Simulation summary

Formula, System, Method, Remark, "Highest occupied level relative to that of the polar Pca2_1 phase, aligned at the anions [eV]", "CBO with respect to the polar Pca21 phase, aligned at the anions [eV]"
Zn-doped monoclinic Hf0.5Zr0.5O2 (P21/c) with Zn on 9.38% of cation sites and charge-compensating vacancies on 4.69% of O sites, "unstressed, disorder represented by a single Zr15Hf14Zn3O61 quasirandom cell", HSE06 on r²SCAN+rVV10 geometries, not checked against measurements, -0.03, 0.14